Crystal  Symmetry  Case  Method  Remark  Result
Mo3Pt2N  P4132  geometry optimized at the r²SCAN level  PBEsol + Boltzmann transport with a constant mean free path  the same calculation in r2SCAN missed its lab check  1/(e·abs(mean RH)) at 295 K 0.505 ×10²² cm⁻³; Hall mobility per nm of mean free path at 295 K 1.95 cm²/Vs
Mo(110) with half a monolayer of O adsorbed at three-fold hollows in a (2×1) pattern  -  C atom (bonded to H and 2 C; one of 5 alike) of intact adsorbed benzaldehyde, coverage = 0.89/nm2  PBEsol ΔSCF on r2SCAN+rVV10 geometries  not checked against measurements  core-level C 1s binding-energy shift (relative to C bonded to H and 2 C in gaseous benzaldehyde, 1.38 and 1.39 Å from its heavy neighbours, after adding the adsorbate-free surface's work function) -1.72 eV
amorphous Ta2O5 with 4.7 OH per square nanometre, following O-H* + MoO2Cl2 → O-MoO2Cl* + HCl  -  H2 adsorbed, 1.27 nm² supercell, gas pressure 10 Pa  transition-state theory on HSE06-D3(BJ)//r2SCAN+rVV10  not checked against measurements; one patch of a glass that a learned potential made; the precursor's own reaction is doubtful; the reference surface relaxed to a lower form; the slab has a lower form  log₁₀ of the equilibrium fractional surface coverage of the undissociated molecule at 250 °C, reactions excluded -7.6
a 3-layer stack of MoS2 in AbA CaC AcA stacking  -  sites lettered from the bottom, anions in capitals  optB86b-vdW  not checked against measurements  lattice constant (fixed at the monolayer value) 3.161 Å; binding energy per pair of adjacent layers 25.23 meV Å⁻²; out-of-plane potential difference (top minus bottom, in vacuum) 59.1 mV; P_2D (out of plane, positive upward) 0.523 pC/m
amorphous SiO2 surface at a coverage of 4.1 OH per nm²  -  C atom (in C6H16NSi; bonded to 3 H and Si; one of 2 alike) of the adsorbed product of the step O-H* + SiMe3(NEt2) → O-SiMe2(NEt2)* + CH4, coverage = 0.69/nm2  HSE06 ΔSCF on r2SCAN+rVV10 geometries  its lab check passed, but had no case like this; one small patch, and a learned potential made the glass; the surface is metastable, as it has a lower form; the product may have lower forms  C 1s XPS peak position on a binding-energy scale zeroed at the adsorbate-free surface's vacuum level and calibrated with one measured line 289.79 eV
Co substitutional for Al at the θ-CuAl2 (211) twin boundary  -  1 solute atom per 0.74 nm²  DFT-PBEsol  not checked against measurements  energy change on moving the solute from a substitutional site in bulk CuAl2 to the most stable segregation site -0.90 eV
the product complex of the gas-phase ligand exchange PtCl2(CO)2 + BH3 → PtHCl(CO)2 + BH2Cl  -  singlet  ωB97X-D3(BJ)  -  r_B–Cl (bond formed during the reaction) 1.84 Å; bond order (Mayer) of the B–Cl bond formed on going from reactants to products 1.02
a-HfO2 with a surface OH coverage of 6.7 per nm²  -  reaction O-H* + MoO2Cl2 → O-MoO2Cl* + HCl at a full inhibitor layer of trimethoxy(propyl)silane (bound by Si(nPr)(OMe)3 + H* → SiC5H13O2* + CH4O; 2.5 per nm²), less one molecule per cell,, slab cell with a surface area of 1.19 nm²  r2SCAN+rVV10  an unconfirmed saddle; one patch of a glass that a learned potential made  net Bader charge of the reacting O atom at the TS -1.12 e; net Bader charge of the reacting H atom at the TS 0.55 e; net Bader charge of the reacting Mo atom at the TS 2.58 e; net Bader charge of the reacting Cl atom at the TS -0.64 e